Computed values

Compound & System & Method & Remark & Bader charge on W in the ground state [e] & Q$_{Bader}$ of W (final state, incl. core-hole charge) [e] & Range of initial-state W 4f7/2 core-level shifts among like atoms (max − min) [eV] \\
\hline
bare W(110) slab & surface W atom (bonded to H and 10 W; level with the adsorbate-free surface's top heavy atom; one of 2 alike) beside reacted HCl (split into Cl (on W) and H (on W)), coverage 0.88 per nm² & r2SCAN on r2SCAN+rVV10 geometries & other products may be lower & 0.13 & -0.45 & 0.11 \\